First-principles data

[r2SCAN+D4] Zr3Ir3BiSb2 (space group P3m1): net moment = 0.00 μB/atom
[r²SCAN] Mg6MnO8 (space group Fm-3m): net moment = 0.00 μB/atom